- bond-breaking step HCHO* → CH2* + oxygen adatom on molybdenum (110) with a preadsorbed CO density of 12.5 nm⁻², 1.12 nm² cell: rev-vdW-DF2 d(C–O) at the transition state for the bond being cleaved 1.97 Å, magnitude of the TS imaginary frequency with the slab atoms held fixed 369 cm-1, q_ads(TS), net Bader charge -1.07 e, zero-point energy contribution to the forward activation barrier -0.10 eV
- dissociation of adsorbed HCHO into adsorbed CH2 and O on Ir(111) with 1.9 preadsorbed Cp ligands per nm², 1.61 nm² cell: rev-vdW-DF2 (remark: the layer has a lower arrangement that the search missed) d(C–O) at the transition state for the bond being cleaved 2.17 Å, magnitude of the TS imaginary frequency with the slab atoms held fixed 348 cm-1, q_ads(TS), net Bader charge -0.78 e, zero-point energy contribution to the forward activation barrier -0.08 eV